First-principles data

gas-phase dissociative ionization e⁻ + Mo(PhEt)(CO) → Mo(PhEt)⁺ + CO + 2 e⁻, PhEt: ethylbenzene / ωB97M-V//ωB97X-D3(BJ) (remark: not checked against measurements) / thermochemical threshold energy at 0 K: 7.61 eV
gas-phase dissociative ionization e⁻ + GeH(OMe)3 → GeH(OMe)2 + OCH3⁺ (rearranged) + 2 e⁻ / PBE0-D3(BJ)//ωB97X-D3(BJ) (remark: not checked against measurements) / thermochemical threshold energy at 0 K: 11.01 eV
gas-phase dissociative electron attachment e⁻ + ZnMe2(NH3) → ZnMe(NH3) + CH3⁻ / B2GP-PLYP-D3(BJ)//ωB97X-D3(BJ) (remark: not checked against measurements) / thermochemical threshold energy at 0 K: 3.16 eV
gas-phase dissociative ionization e⁻ + MoCp(OMe) → MoCp + OCH3⁺ (rearranged) + 2 e⁻ / ωB97M-V//ωB97X-D3(BJ) (remark: not checked against measurements) / thermochemical threshold energy at 0 K: 12.02 eV
the gas-phase ion-pair formation e⁻ + CH2CN → CN⁻ + CH2⁺ + e⁻, parent molecule: cyanomethyl radical / PBE0-D3(BJ)//ωB97X-D3(BJ) (remark: not checked against measurements) / thermochemical threshold energy at 0 K: 12.72 eV
the gas-phase ion-pair formation e⁻ + HfCl2(OH)2 → HfCl2(OH)⁺ + OH⁻ + e⁻ / B2GP-PLYP-D3(BJ)//ωB97X-D3(BJ) (remark: not checked against measurements) / thermochemical threshold energy at 0 K: 11.36 eV
gas-phase reaction e + CClBr2I → CClBrI + Br⁺ + 2e / CCSD(T)//ωB97X-D3(BJ) / thermochemical threshold energy at 0 K: 13.90 eV
the gas-phase dissociative ionization e⁻ + AlCpH → AlH⁺ + Cp + 2 e⁻ / PBE0-D3(BJ)//ωB97X-D3(BJ) (remark: not checked against measurements) / thermochemical threshold energy at 0 K: 10.42 eV
electron-impact dissociative attachment of COBr gas forming CO and Br⁻ / ωB97M-V//ωB97X-D3(BJ) (remark: not checked against measurements) / thermochemical threshold energy at 0 K: -3.38 eV
gas-phase dissociative electron attachment e⁻ + Mo(MeCp)(CO)2(NO) → Mo(MeCp)(CO)2⁻ + NO / B2GP-PLYP-D3(BJ)//ωB97X-D3(BJ) (remark: not checked against measurements) / thermochemical threshold energy at 0 K: 2.16 eV
the gas-phase ion-pair formation e⁻ + GaCpMe → GaMe⁺ + Cp⁻ + e⁻ / CCSD(T)//ωB97X-D3(BJ) (remark: not checked against measurements) / thermochemical threshold energy at 0 K: 7.32 eV
gas-phase reaction e + MoCl3Br2 → MoCl2Br2 + Cl⁺ + 2e / ωB97M-V//ωB97X-D3(BJ) (remark: not checked against measurements) / thermochemical threshold energy at 0 K: 14.67 eV